Simulation summary

r2SCAN on r2SCAN+rVV10 geometries gives an unsupported (101) nanosheet comprising 8 cationic layers of orthorhombic Pca21-HfO<sub>2</sub> (polar axis c, with 3 × (O replaced by NH) on each face per 36 Å² cell) (remark: not checked against measurements; includes the effect of the field from its faces' net charge; it may have no barrier to the lower form; only metastable) an excess energy per surface area (mean of both faces, relative to the crystal and free NH3 and H2O at 0 K) of 3.337 J/m², an energy relative to the bulk monoclinic (P21/c) phase and free NH3 and H2O at 0 K of 1009.1 meV per cation and an energy change from the bare film (per O replaced by NH, taking up NH3 and giving off H2O, negative if favorable) of 0.938 eV. HSE06 on r2SCAN+rVV10 geometries gives an unsupported (011) nanosheet comprising 4 cationic layers of orthorhombic Pca21-Hf<sub>0.5</sub>Zr<sub>0.5</sub>O<sub>2</sub> (polar axis c, Hf and Zr in alternate planes, 1×2 cell, with 1 × (O²⁻ added on the positive face and O²⁻ taken off on the negative face) per 75 Å² cell, faces named by its polarization as cut) (remark: not checked against measurements; the film left that phase as it relaxed, and what it became depends on the search) an excess energy per surface area (mean of both faces, relative to the crystal) of 1.345 J/m², an energy relative to the bulk monoclinic (P21/c) phase of 853.2 meV per cation, an energy change from the bare film (per pair of charges put on the faces, negative if favorable) of -2.787 eV and a vacuum level at the polarization's positive face minus that at its negative face of 0.79 eV. PBEsol on r2SCAN+rVV10 geometries predicts that a t-ZrO<sub>2</sub> (001) slab in vacuum (P42/nmc, 2 cation layers) (indexed on a 3.6 × 3.6 × 5.2 Å cell, with 2 × (O replaced by 2 F) on each face per 26 Å² cell) (remark: not checked against measurements; the film left that phase as it relaxed, and what it became depends on the search) has an excess energy per surface area (mean of both faces, relative to the crystal and free HF and H2O at 0 K) of -1.230 J/m², an energy relative to the bulk monoclinic (P21/c) phase and free HF and H2O at 0 K of -913.0 meV per cation, an energy change from the bare film (per O replaced by 2 F, taking up HF and giving off H2O, negative if favorable) of -1.998 eV and a magnitude of the difference between its faces' vacuum levels of 0.00 eV.